DFT results

CaPb2WO6 (C2/m) / hybrid DFT (HSE06) (remark: doubtful: the cell and its end members may not have kept one structure) / mixing energy relative to Ca3WO6 and Pb3WO6 in the C2/m structure -38.81 meV/atom